With r²SCAN, we obtain for an O atom (bonded to 1 Ga and 2 Zn; to 1 Ga and 3 Zn without the defect; 2.85 Å from the defect) at an O vacancy (charge 0; the missing O was bonded to 1 Ga and 3 Zn; nearest metals Zn at 1.7 Å, Ga at 1.8 Å, Zn at 2.2 Å, Zn at 3.3 Å and Zn at 3.5 Å) in InGaZnO4 (amorphous, low density, 5.53 g/cm³) (remark: not checked against measurements; a learned potential made the glass; with the core hole its sign may differ) an initial-state O 1s binding energy relative to the average for oxygen in the defect-free film of -0.75 eV and an initial-state ΔBE(O 1s) vs. the same atom without the defect of -0.03 eV.

Calculations on the reaction SiHCl3(g) → SiHCl2* + Cl* (dissociative adsorption) at the two atoms of one dimer (bare Si and bare Si) on Si(001)-2×1 with H background coverage around the reaction site and one C atom just beneath that site (2.36 nm² surface cell) with transition-state theory on r²SCAN+rVV10 (remark: this method missed its lab check on barriers) yield a log10(rate/s⁻¹) per free site from the gas at 1 Torr, 400 °C of 2.3, a log10(rate/s⁻¹) per free site from the gas at 1 Torr, 600 °C of 2.1, a log10(rate/s⁻¹) per free site from the gas at 1 Torr, 800 °C of 2.0, a log10(rate/s⁻¹) per free site from the gas at 1 Torr, 1000 °C of 2.0, a log10 k (s⁻¹) for barrier crossing from the adsorbed state, 400 °C of 10.6 and a log10 k (s⁻¹) for barrier crossing from the adsorbed state, 600 °C of 10.9.

With GGA-PBEsol, we obtain for Co solute at the bcc W Σ7 (321)[-111] STGB (with 1.06 solute atoms per square nanometre) (remark: the same calculation in r2SCAN missed its lab check) a segregation energy at the most stable site, relative to the most stable site in bulk W (negative = bound) of -1.36 eV.

Calculations on an O atom (bonded to 2 In and 1 Ga; 3.31 Å from the defect) at an O vacancy (charge +2; the missing O was bonded to 1 In and 2 Ga; nearest metals Ga at 2.1 Å, In at 2.3 Å, Ga at 2.8 Å, In at 3.4 Å and Ga at 3.4 Å) in amorphous InGaO_x (In/Ga = 3/1) with r²SCAN (remark: not checked against measurements; a learned potential made the glass; includes a lasting rearrangement of the glass; without the cell's charged background, about 0.2 eV higher per unit of positive charge; with the core hole its sign may differ) yield an initial-state O 1s binding energy relative to the average for oxygen in the defect-free film of 0.54 eV and an initial-state ΔBE(O 1s) vs. the same atom without the defect of 0.04 eV.

With GGA-PBEsol, we obtain for SrSn in Cmcm (r2SCAN structure, axes c < a < b) a G/A (ballistic) across (001) of 0.282 ×10¹⁵ S/m², a G/A (ballistic) across (100) of 0.199 ×10¹⁵ S/m², a G/A (ballistic) across (010) of 0.142 ×10¹⁵ S/m², a G/A (ballistic) across (110) of 0.202 ×10¹⁵ S/m², a G/A (ballistic) across (101) of 0.256 ×10¹⁵ S/m² and a G/A (ballistic) across (011) of 0.269 ×10¹⁵ S/m².

Calculations on Ta2Si in I4/mcm (0.2 at.% Si-rich) with PBEsol + transition-state theory with r²SCAN vibrations (remark: the same calculation in r2SCAN missed its lab check on diffusion in compounds; a lower path may exist) yield an activation energy for net-transport (non-tracer) diffusion of Si along the c axis at 300 °C of 4.46 eV, a log₁₀ of the c-axis Si diffusivity for net mass transport (not the tracer diffusivity) in cm²/s at 100 °C of -62.8, a log₁₀ of the c-axis Si diffusivity for net mass transport (not the tracer diffusivity) in cm²/s at 300 °C of -41.8 and a log₁₀ of the c-axis Si diffusivity for net mass transport (not the tracer diffusivity) in cm²/s at 400 °C of -35.9.

Calculations on sphalerite-structure GaN:(Ca,Hf) with 8.33 at.% Ca and 8.33 at.% Hf relative to all cations (fully relaxed, single Ga40Ca4Hf4N48 SQS) with GGA-PBEsol (remark: not checked against measurements) yield an energy above the wurtzite phase of 26.6 meV per formula unit.

With HSE06 + Boltzmann transport with a constant mean free path, we obtain for ScRu6P4 in P-6m2 (r2SCAN structure) (remark: not checked against measurements) a Δρ⊥/ρ0 (orbital, averaged over three axes, Bλ = 100 T·nm) of 1.6 %, a Δρ⊥/ρ0 (orbital, averaged over three axes, Bλ = 1000 T·nm) of 45 %, a longitudinal orbital magnetoresistance Δρ/ρ at Bℓ = 100 T nm, averaged over three axes of 0.88 % and a longitudinal orbital magnetoresistance Δρ/ρ at Bℓ = 1000 T nm, averaged over three axes of 24 %.

Calculations on Al(CH3)3Cl adspecies on the Al termination of Al3Ti(110) with rev-vdW-DF2 (remark: this method missed its lab check) yield a formation energy w.r.t. Al(s) + CH4(g) + HCl(g) + H2(g) of -0.09 eV.

With r²SCAN-D4//PBE0-D3(BJ), we obtain for the gas-phase reaction [Al(iPr)3]2 → 2 Al(iPr)3 a ΔH_298K of dissociation of 92.0 kJ mol⁻¹.

Calculations on InPdLu in P-62m with HSE (remark: not checked against measurements) yield a product of bulk resistivity and electron mean free path for current along a, with constant mean free path of 23.8 ×10⁻¹⁶ Ω m², a ρ₀λ product along c (constant mean free path approximation) of 9.30 ×10⁻¹⁶ Ω m² and a direction-averaged ρ₀λ product (constant mean free path approximation) of 15.7 ×10⁻¹⁶ Ω m².

Calculations on an O atom (bonded to 2 In and 2 Zn; 2.95 Å from the defect) at an O vacancy holding one H (charge +1; as H on metal; the missing O was bonded to 2 In and 1 Zn; nearest metals Zn at 1.9 Å, In at 1.9 Å, In at 2.1 Å, Zn at 3.4 Å and Zn at 3.5 Å) in amorphous InZnO_x (In/Zn = 1/1) with r²SCAN (remark: not checked against measurements; a learned potential made the glass; without the cell's charged background, about 0.2 eV higher per unit of positive charge; with the core hole its sign may differ) yield an initial-state O 1s binding energy relative to the average for oxygen in the defect-free film of -0.12 eV and an initial-state ΔBE(O 1s) vs. the same atom without the defect of 0.17 eV.

With rev-vdW-DF2, we obtain for the Ir(CO)2* → Ir(CO)* + CO* step on the Si-terminated IrSi(011) surface, indexed with b < a < c (remark: the barrier may be too low, as DFT didn't follow the whole path) an iridium-carbon distance in the activated complex (bond being broken) of 3.02 Å, a magnitude of the TS imaginary frequency with the slab atoms held fixed of 25 1/cm, a q_ads(TS), net Bader charge of -0.78 e and a ZPE difference between transition state and initial state of -0.02 eV.

Calculations on an O vacancy near the interface of SiO2 on Si-strained Si0.5Ge0.5(001) (d = 4.5 Å from interface 2 into a-SiO2, local coordination 2 × Si) with r²SCAN (remark: one site in one model; one charge is only metastable; the same calculation in HSE06 missed its lab check) yield a +1/0 CTL relative to the Si0.5Ge0.5 VBM of -2.54 eV.

With r²SCAN, we obtain for Fe on Al's site in α-Al2O3 in R-3c (neutral, 5 unpaired electrons) a nearest-neighbor Fe–O distance (3 O atoms) of 1.91 Å, a longitudinal force constant ΦL(Fe–O) for the 3 O atoms nearest to Fe of 9.2 eV/Å², an interatomic distance r between Fe and its 4th–6th closest O atoms of 2.08 Å and a k_stretch(Fe–O) for the 4th–6th nearest O of 2.5 eV/Å².

With r²SCAN+rVV10, we obtain for palladium cluster containing 3 atoms on alpha-cristobalite SiO2(101), single silanol density 4.9 per nm² (lowest in energy among the heaped or upright isomers) a minimum Pd-Pd interatomic distance in the cluster of 2.43 Å, a shortest adsorbate–O(surface) distance of 2.24 Å, a total Bader charge of the cluster of 0.06 e, a net Hirshfeld spin moment of the cluster of 0.0 μ_B and a cluster/support interaction energy with the isolated cluster kept at its adsorbed geometry (positive for attraction) of 1.73 eV.

Calculations on the etch step (*Ge)2(*GeH)GeH + H2(g) → (*Ge)(*GeH)GeH2 + *GeH (H2 breaking the Ge-Ge back bond) on Ge(100)-(2×1), with one H on each dimer atom (1.28 nm² cell) with r²SCAN+rVV10 (remark: its k-points omit Γ, so the gap may be too wide) yield a computed energy gap Eg of the thin slab with its surface states prior to the reaction of 1.38 eV, a computed thin-slab energy gap at the reaction saddle point, taking surface states into account of 0.77 eV and a computed thin-slab energy gap with the products still on the surface, taking surface states into account of 1.42 eV.

With RPBE//rev-vdW-DF2, we obtain for the reaction SiOCH(CH2N(CH3)2)(CH3)* → dmap* + Si* on Si-terminated NiSi2(111) (dmap: 1-dimethylamino-2-propoxide) (remark: not checked against measurements) a ΔrE for separately adsorbed species of -0.76 eV.

With ωB97X-D3(BJ), we obtain for the reactant complex of the gas-phase protolysis RhCl(CO)2 + (CH3)2NNH2 → Rh(CH3N(CH3)NH)(CO)2 + HCl (singlet) a Rh-Cl bond length (bond that breaks during the reaction) of 2.34 Å, a Rh-Cl Mayer bond order (bond broken by the reaction) of 0.67, a H-N bond length (bond that breaks during the reaction) of 1.02 Å, a H-N Mayer bond order (bond broken by the reaction) of 0.96, a Rh–N distance (bond formed in the reaction) of 2.18 Å and a bond order (Mayer) of the Rh–N bond formed on going from reactants to products of 0.35.

With RPBE ΔSCF on r²SCAN+rVV10 geometries, we obtain for a Si atom (in C4H12NSi; bonded to N and 2 C, and to Ti of the surface) of the adsorbed product of the step SiMe2(NMe2)2 → SiMe2(NMe2)* + NMe2* on bare (100) face of TiN (at a coverage of 0.86/nm²) (remark: not checked against measurements; the product may have lower forms; the hole is probably overscreened in this small cell) a core-level Si 2p3/2 binding-energy shift (relative to Si bonded to 2 N and 2 C in gaseous SiMe2(NMe2)2, after adding the adsorbate-free surface's work function) of -3.18 eV.

With RPBE//rev-vdW-DF2, we obtain for the reaction MoH2Cp2* + O* → MoH2(Cp)* + cyclo[CH(O)CHCHCHCH]* on Mo(321) (remark: this method puts whole depositions too far uphill) a ΔrE for separately adsorbed species of 0.56 eV.

Calculations on the O_N defect in AlN (charge 0, spin 1/2, about Cs symmetry, nucleus: Al with 4 N at 1.87 to 1.90 Å, 3.12 Å from the atom with the most spin, mean of 2 alike) with HSE (remark: this charge is never the stable one) yield a ²⁷Al CQ of 2.11 MHz, a η of 0.54, a Voronoi spin population of the atom of 0.012 electrons, an integrated s spin density inside the atomic PAW sphere of 0.004 electrons, a p-orbital spin population in the atom's PAW sphere of 0.003 electrons and an integrated d spin density inside the atomic PAW sphere of 0.001 electrons.

With r²SCAN+rVV10//rev-vdW-DF2, we obtain for an adlayer of TiCp on Si-terminated C49-TiSi2(021) (axes a < c < b) (surface cell area 1.9 nm²) (remark: not checked against measurements; a forced packing, past saturation; the program warned about an electronic state) an adsorbate formation energy averaged over the layer, 4.7 nm⁻², with chemical potentials set by Ti(s), CH4(g) and H2(g) of 4.70 eV.

With ωB97M-V/SMD//B3LYP-D4, we obtain for Ge–Si bond cleavage by aqueous HF2⁻ in Ge(OSiH3)2(SiH3)-SiH3 (a cluster model of SiGe beneath its native oxide) (3 extra explicit H2O, [etchant] = 1 M, associative alternative to the lowest pathway found) (remark: this method missed its lab check; rough, as a constrained structure stands in for a saddle; ωB97M-V's barriers for Ge and SiGe are far above those from measured etch rates) a Gibbs free energy barrier at 25 °C (largest rise from the reactants or any preceding minimum) of 153.3 kJ mol⁻¹.